First-principles data

AgGaGeSe<sub>4</sub> (I-4, tetragonal), ion: Ag, by: vacancy, directions: 1 | a learned potential (on structures that it relaxed and DFT didn't) | vacancy-mediated Ag migration barrier (MLIP): 0.72 eV
NaRhH4 (Cmcm) | r2SCAN meta-GGA | net spin moment: 0.00 μB per atom
Li<sub>11</sub>Sm<sub>3</sub>Os<sub>2</sub> (P4/mmm, tetragonal) | r2SCAN meta-GGA (remark: 4f moments left out) | net spin moment: 0.00 μB per atom
Sc12Ru4InGa (Immm) | r2SCAN meta-GGA | volume: 20.9 Å³ per atom